DFT results

Crystal  Symmetry  Case  Theory  Remark  Result
N-covered Ge(100) at 1.6 N atoms/nm², starting from the clean p(2×2) buckled-dimer surface  -  reaction N(g) → N(surface), surface unit cell of 1.28 nm²  rev-vdW-DF2//r²SCAN+rVV10  r2SCAN+rVV10 missed its lab check on metals; a rebuilt layer, which a real surface needn't reach  cumulative average reaction energy up to this coverage, starting from zero -4.92 eV
Ru  P63/mmc  open step along [1-100] on the (0001) surface, unreconstructed, one layer high  RPBE on rescaled PBEsol geometries  the same calculation in r2SCAN+rVV10 missed its lab check; not converged with the slab's thickness or the k-mesh  ratio of step energies (this one's per length to that of the close-packed steps (A and B in turn)) 1.14
amorphous multicomponent oxide with In, Ga and Zn cations in a mole ratio of 1:1:4  -  O atom (bonded to 4 Zn; 2.92 Å from the defect) at interstitial H (charge +1; as a hydroxyl; nearest metals Zn at 2.3 Å, Zn at 2.4 Å, Zn at 2.4 Å, Zn at 2.6 Å and Zn at 2.7 Å)  DFT (r2SCAN)  not checked against measurements; a learned potential made the glass; includes a lasting rearrangement of the glass; without the cell's charged background, about 0.2 eV higher per unit of positive charge; with the core hole its sign may differ  O 1s XPS binding energy shift (initial-state approximation) referenced to the mean of all O sites in the defect-free film 0.36 eV; initial-state O 1s core-level shift (CLS) from the same atom's binding energy in the pristine structure 0.10 eV
gas-phase dissociative ionization e⁻ + AuCl(CNMe) → AuCl + CNMe⁺ + 2 e⁻  -  CNMe: methyl isocyanide  CCSD(T)//ωB97X-D3(BJ)  not checked against measurements  thermodynamic threshold energy at 0 K 14.08 eV
Hf/C co-substituted wurtzite AlN (2.08% of cation sites Hf, 2.08% of anion sites C)  -  no applied stress, one SQS realization with cell contents Al<sub>47</sub>HfCN<sub>47</sub>  r²SCAN+rVV10  the same calculation in HSE06 missed its lab check  computed band gap E<sub>g</sub> (counting any defect levels) 4.32 eV
Si(100)-(2×1) surface with every surface dimer terminated by one Cl per atom  -  etch step (*Ge)SiCl3 + Cl2(g) → *GeCl + SiCl4(g) (Cl2 breaking the last Si-Ge back bond; once the site has reacted with 2 Cl2; Ge in place of three of the site's Si neighbours), surface unit cell of 1.18 nm²  rev-vdW-DF2//r²SCAN+rVV10  not checked against measurements; includes the strain of a crowded layer  energy of reaction between the separated reactants and the separated products -3.66 eV
ZrO<sub>2</sub>:Nd (Pca2₁, 6.25% cation-site substitution, 1.56% of O sites vacant for charge balance)  -  stress-free, single Zr<sub>30</sub>Nd<sub>2</sub>O<sub>63</sub> special quasirandom structure, collective polarization reversal through the nonpolar tetragonal intermediate  DFT (r2SCAN)  the same calculation in r2SCAN+rVV10 missed its lab check; real films switch at far lower fields  forward-switching intrinsic E<sub>c</sub>, from the steepest gradient of the energy–polarization path 7.5 MV/cm; intrinsic coercive field from max. dE/dP along the path, backward switching 3.7 MV/cm
ZrO<sub>2</sub>:Al (Pca2₁, 6.25% cation-site substitution, 1.56% of O sites vacant for charge balance)  -  coherently strained (111) film, +2% biaxial, disorder represented by one Zr<sub>30</sub>Al<sub>2</sub>O<sub>63</sub> quasirandom cell, single ferroelectric domain, 1-axis long, 3-axis parallel to the fluorite-referenced polarization  r²SCAN+rVV10  not checked against measurements; the polar phase is strongly distorted  e31 piezoelectric coefficient -2.24 C/m2; e32 piezoelectric coefficient -2.24 C/m2; e15 piezoelectric coefficient -0.38 C/m2; e24 piezoelectric coefficient 0.99 C/m2
a-SiO<sub>2</sub> with a surface OH coverage of 4.1 per nm²  -  pyrrole adsorbed, 1.45 nm² periodic slab, gas held at 10 Pa  transition-state theory on optB88-vdW//r²SCAN+rVV10  not checked against measurements; one patch of a glass that a learned potential made; the reference surface relaxed to a lower form; the slab has a lower form  log10 θ<sub>mol</sub>,eq (fractional, non-reactive) at 250 °C -2.9
SiC  F-43m  Al on C's site at the coherent twin boundary on (111), a rotation twin, charge -1  PBEsol on r²SCAN geometries  not checked against measurements  dopant segregation energy at the site closest to the fault plane, taken from the side of the polar fault with the lower dopant energy, negative values meaning segregation is favored 0.069 eV; dopant segregation energy at the most favorable site near the fault, taken from the side of the polar fault with the lower dopant energy, negative values meaning segregation is favored -0.012 eV
Ga<sub>2</sub>O<sub>3</sub> with an amorphous structure  -  O atom (neighbours Ga at 1.91 Å (which has 4 O), Ga at 1.96 Å (4 O), Ga at 1.99 Å (4 O); 2.26 Å from the defect) at an O vacancy holding one H (charge 0; as H on metal; the missing O was bonded to 3 Ga; nearest metals Ga at 1.8 Å, Ga at 2.0 Å, Ga at 2.6 Å, Ga at 2.7 Å and Ga at 3.0 Å)  HSE06 on r²SCAN geometries  a learned potential made the glass; it may ionize in a larger cell; this form is never the stable one in HSE06  site-projected s spin magnetisation (PAW sphere) 0.023 electrons; n<sub>p</sub>↑ − n<sub>p</sub>↓ within the atomic PAW sphere 0.058 electrons
protolytic elimination of HCl from InCl<sub>3</sub> + CH<sub>3</sub>OH to form In(CH<sub>3</sub>O)Cl<sub>2</sub> in the gas phase  -  -  collision-limit rate theory on ωB97M-V//ωB97X-D3(BJ)  this method missed its lab check on rates; no saddle was found, and the real rate may be far lower  upper bound on log10(k<sub>∞</sub>/cm³ molecule⁻¹ s⁻¹) at 100 °C -20.5; upper bound on log10(k<sub>∞</sub>/cm³ molecule⁻¹ s⁻¹) at 200 °C -18.1; upper bound on log10(k<sub>∞</sub>/cm³ molecule⁻¹ s⁻¹) at 300 °C -16.6; upper bound on log10(k<sub>∞</sub>/cm³ molecule⁻¹ s⁻¹) at 400 °C -15.5
hydroxylated m-ZrO<sub>2</sub>(-111), bridging OH coverage 4.5 nm⁻²  -  reaction O-[C3H9Si]* + Zr(NMe2)4 → O-Zr(NMe2)3* + [C3H9Si]NMe2 (Zr(NMe2)4 = tetrakis(dimethylamido)zirconium) at a full inhibitor layer of (dimethylamino)trimethylsilane (bound by SiMe3(NMe2) + H* → SiC3H9* + C2H7N; 3.0 per nm²), 1.33 nm² surface unit cell  optB88-vdW//r²SCAN+rVV10  not checked against measurements; a higher saddle may lie on the way; from a constrained structure, not a true saddle  apparent barrier (transition state vs. separated reactants) 2.75 eV; activation energy E<sub>a</sub> referenced to the adsorbed state 3.68 eV
gaseous InF2(OH)  -  name: difluoro(hydroxo)indium  ωB97M-V//ωB97X-D3(BJ)  not checked against measurements  ionization energy without geometry relaxation 12.31 eV; adiabatic IP 11.15 eV; electron affinity at the fixed neutral geometry 0.96 eV; adiabatic electron affinity EA_ad 2.05 eV; vertical photodetachment energy of the anion 3.15 eV
a 4-atom Ru cluster on bare IrO2(110)  -  lowest form found, unreacted with the surface  DFT (PBEsol)  the same calculation in r2SCAN+rVV10 missed its lab check; the thin slab distorts  energy per atom above the bulk-metal reference 1.56 eV; cohesive energy per atom of the adsorbed cluster, including its bonding to the surface, vs. free atoms (positive = bound) 6.20 eV; ΔE of fission into supported clusters of size 2 and 2 1.99 eV
hydroxylated rutile SnO2(110), with 4.7 terminal OH and 4.7 bridging OH per nm²  -  band of the bend of OH bonded to Sn (6 modes per cell), 1.3 nm² cell  r²SCAN+rVV10  such values missed their lab check in r2SCAN+rVV10  harmonic freq. (intensity-weighted avg.) 938 cm^-1; harmonic freq. (deuterated, H → D) 691 cm^-1
substitutional nitrogen impurity (N_O) in an amorphous oxide of In and Ga in the atomic ratio 1:1  -  O site with d(O–Ga) = 1.83 Å and d(O–In) = 2.09, 2.10 Å in the defect-free cell, ε<sub>F</sub> at CBM, μ = ½E(N<sub>2</sub>) and ½E(O<sub>2</sub>)  DFT (r2SCAN)  a learned potential made the glass; not checked against measurements, and a related check on crystals missed; one site in one model  formation energy of the defect in the -1 charge state 4.45 eV
O-deficient orthorhombic Pca2_1 HfO<sub>2</sub> with uncompensated vacancies on 3.12% of the O sites  -  (001) thin film biaxially strained by +2%, Hf<sub>32</sub>O<sub>62</sub> simulation cell  DFT (r2SCAN)  not checked against measurements  mean static dielectric constant at fixed strain 24.2; through-thickness static dielectric constant at fixed strain 24.2; ε<sub>∞</sub> (mean) 5.06; κ along the long axis a (static, fixed strain) 21.0; κ along b (static, fixed strain) 27.5; low-frequency dielectric constant along [001], the polar axis, at constant strain 24.2
platinum monosilicide (PtSi)  Pnma  interstitial N atom  LAK + defect scattering theory  not checked against measurements; the crystal distorts easily, so it may depend on the cell; a host atom left its site as it relaxed  isotropic average of the dilute-limit defect resistivity per at.% 38.2 μΩ cm per at.%
P42/nmc-phase Hf<sub>0.5</sub>Zr<sub>0.5</sub>O<sub>2</sub> whose cation sites are 6.25% Ba and whose O sites are 3.12% vacant, the vacancies compensating the dopant  -  no applied stress, one SQS realization with cell contents Hf<sub>15</sub>Zr<sub>15</sub>Ba<sub>2</sub>O<sub>62</sub>  r²SCAN+rVV10  this method missed its lab check; the tetragonal cell is distorted, and is tetragonal only on average; linear only in small fields  mean static dielectric constant at fixed strain 39.4; smallest principal static relative permittivity, strain-clamped 26.3; intermediate principal value of the clamped static dielectric tensor 29.3; largest principal static relative permittivity ε^S 62.7
(010) surface of α-MoO<sub>3</sub> with 10.8 HF per nm² adsorbed on the clean surface  -  surface unit cell of 1.29 nm²  r²SCAN+rVV10  a rebuilt layer, which a real surface needn't reach; the slab may be too thin  mean Bader charge per added hydrogen atom bonded to 1 O 0.66 e; average H–O bond length of added H bonded to 1 O 0.991 Å
gaseous IrH(C2H4)(NH2)Cp  -  -  ωB97X-D3(BJ)  -  dipole moment μ 3.45 D
the gas-phase dissociation Zr(SH) → Zr + SH  -  -  r²SCAN-D4//ωB97X-D3(BJ)  not checked against measurements; a ground state's spin is unsure; an atom's spin-orbit lowering may be too small; the neutral has a lower form  bond dissociation energy D_0 3.88 eV
TaN  P-6m2  He migration by the interstitial mechanism, in the fastest direction, along [001], under 1 bar of He, as if the solution stayed dilute and no compound formed  RPBE + harmonic transition-state theory on rescaled r²SCAN geometries and vibrations  not checked against measurements  log10 P (permeability in atoms/m/s, T = 100 °C) -69.4; log10 P (permeability in atoms/m/s, T = 400 °C) -31.4; log10 P (permeability in atoms/m/s, T = 800 °C) -13.7